DFT results

[SCAN] Cs2KInF4 (space group Cm) (remark: doubtful: it includes the strain energy of another functional's geometry): energy of mixing from Cs3InF4 and K3InF4 in the R3m structure = 29.91 meV/atom